Calculated properties

At the r2SCAN level, non-crystalline Ge–As–Se (40 at.% Ge, 22 at.% As and 38 at.% Se) (remark: a learned potential made the glass) shows a zero-frequency dielectric constant of 19.8.
According to r²SCAN+rVV10, amorphous Zn54Sn46 oxide (remark: a learned potential made the glass) has a mass per unit volume of 6.243 g/cm³, an elastic modulus (E) of 115 GPa, a mean coordination of the cations of 5.16, an average nearest-neighbor bond length of 2.045 angstrom and a formation energy of -1.67 eV per atom.
At the r²SCAN with HSE06's shift level, non-crystalline Ag–Ge–Te (25 at.% Ag, 9 at.% Ge and 66 at.% Te) (remark: a learned potential made the glass) shows a n(1550 nm) of 5.129.
According to r²SCAN+rVV10, non-crystalline As–Se–S (19 at.% As, 76 at.% Se and 5 at.% S) (remark: a learned potential made the glass) has a mass per unit volume of 4.192 g/cm³, an elastic modulus (E) of 12.6 GPa, a CN_avg of 2.19, an average nearest-neighbor bond length of 2.380 angstrom and a formation energy of 0.0347 eV per atom.
According to r2SCAN, non-crystalline AlTiYOx (Al:Ti:Y = 55:30:15) (remark: a learned potential made the glass) has a zero-frequency dielectric constant of 15.2.
At the r2SCAN level, amorphous Zr54Ta27Ti19 oxide (remark: a learned potential made the glass) shows a zero-frequency dielectric constant of 21.3.
At the r²SCAN+rVV10 level, non-crystalline YTaTiScOx (Y:Ta:Ti:Sc = 45:24:22:9) (remark: a learned potential made the glass) shows a mass per unit volume of 5.788 g/cm³, an elastic modulus (E) of 120 GPa, a mean coordination of the cations of 6.26, an average nearest-neighbor bond length of 2.151 angstrom and a formation energy of -3.56 eV per atom.
At the r²SCAN+rVV10 level, non-crystalline Ag–Ge–Te–Se (13 at.% Ag, 16 at.% Ge, 42 at.% Te and 29 at.% Se) (remark: a learned potential made the glass) shows a mass per unit volume of 5.676 g/cm³, an elastic modulus (E) of 24.0 GPa, a CN_avg of 3.12, an average nearest-neighbor bond length of 2.670 angstrom and a formation energy of -0.0186 eV per atom.
According to r²SCAN+rVV10, non-crystalline In-Zn-Ga-O (cation ratio In:Zn:Ga = 38:36:26) (remark: a learned potential made the glass) has a mass per unit volume of 6.064 g/cm³, an elastic modulus (E) of 109 GPa, a mean coordination of the cations of 4.86, an average nearest-neighbor bond length of 2.042 angstrom and a formation energy of -1.77 eV per atom.
At the r²SCAN+rVV10 level, non-crystalline zirconium yttrium oxide (Y/(Zr+Y) = 0.07) (remark: a learned potential made the glass) shows a mass per unit volume of 5.547 g/cm³, an elastic modulus (E) of 146 GPa, a mean coordination of the cations of 6.63, an average nearest-neighbor bond length of 2.151 angstrom and a formation energy of -3.68 eV per atom.
According to r²SCAN with HSE06's shift, amorphous Ta54Ti36Bi10 oxide (remark: a learned potential made the glass) has a theoretical optical band gap (Tauc) of 4.20 eV and a n(633 nm) of 2.265.
At the r²SCAN+rVV10 level, non-crystalline In–Se (16 at.% In and 84 at.% Se) (remark: a learned potential made the glass) shows a mass per unit volume of 4.776 g/cm³, an elastic modulus (E) of 18.9 GPa, an average nearest-neighbor bond length of 2.545 angstrom and a formation energy of -0.153 eV per atom.
At the r2SCAN level, non-crystalline In–Ge–Se (17 at.% In, 23 at.% Ge and 60 at.% Se) (remark: a learned potential made the glass) shows a zero-frequency dielectric constant of 14.4.
At the r2SCAN level, amorphous Al60La28Hf6Zr6 oxynitride with 44% N (remark: a learned potential made the glass) shows a zero-frequency dielectric constant of 16.7.
According to r²SCAN+rVV10, amorphous C64H36 at 2.417 g/cm³ (remark: a learned potential made the glass) has an elastic modulus (E) of 348 GPa, a CN_avg of 3.65, an average nearest-neighbor bond length of 1.499 angstrom, a formation energy of 0.278 eV per atom and a pressure (−Tr(σ)/3) of 19 GPa.
At the r²SCAN+rVV10 level, non-crystalline Si:H (27 at.% H, 2.046 g/cc) (remark: a learned potential made the glass) shows an elastic modulus (E) of 80.3 GPa, a CN_avg of 3.98, an average nearest-neighbor bond length of 2.345 angstrom, a formation energy of 0.213 eV per atom and a pressure (−Tr(σ)/3) of 1.2 GPa.
At the r²SCAN+D3 level, amorphous As41Ge18S35.3Te5.7 (remark: a learned potential made the glass) shows a formation energy of -0.0553 eV per atom.
At the HSE06 level, non-crystalline Ga–Ge–Si–Te–Se (15 at.% Ga, 7 at.% Ge, 6 at.% Si, 43.9 at.% Te and 28.1 at.% Se) (remark: a learned potential made the glass) shows a theoretical Eg excluding tail states of 1.56 eV.
At the r²SCAN+rVV10 level, non-crystalline HfZrLaMgOx (Hf:Zr:La:Mg = 38:29:21:12) (remark: a learned potential made the glass) shows a mass per unit volume of 7.063 g/cm³, an elastic modulus (E) of 125 GPa, a mean coordination of the cations of 6.35, an average nearest-neighbor bond length of 2.200 angstrom and a formation energy of -3.66 eV per atom.
At the a learned potential level, amorphous Si58Mg33Ta9 oxide shows a density (d) of 3.049 g/cm³, a total atom concentration of 73.27 atoms/nm³ and an average cation CN of 4.369.
According to r²SCAN+rVV10, amorphous Ge40As29Se31 (remark: a learned potential made the glass) has a mass per unit volume of 4.878 g/cm³, an elastic modulus (E) of 37.5 GPa, a CN_avg of 3.10, an average nearest-neighbor bond length of 2.464 angstrom and a formation energy of -0.0296 eV per atom.
According to r²SCAN+rVV10, non-crystalline Ge–Sb–Te (46 at.% Ge, 16 at.% Sb and 38 at.% Te) (remark: a learned potential made the glass) has a mass per unit volume of 5.603 g/cm³, an elastic modulus (E) of 34.1 GPa, a CN_avg of 3.16, an average nearest-neighbor bond length of 2.684 angstrom and a formation energy of 0.0867 eV per atom.
According to r²SCAN+rVV10, non-crystalline TiGaTaOx (Ti:Ga:Ta = 69:23:8) (remark: a learned potential made the glass) has a mass per unit volume of 4.571 g/cm³, an elastic modulus (E) of 117 GPa, a mean coordination of the cations of 5.33, an average nearest-neighbor bond length of 1.931 angstrom and a formation energy of -3.01 eV per atom.
According to r²SCAN with HSE06's shift, non-crystalline Ge–Te–Se–S (15 at.% Ge, 37 at.% Te, 38 at.% Se and 10 at.% S) (remark: a learned potential made the glass) has a n(1550 nm) of 3.302.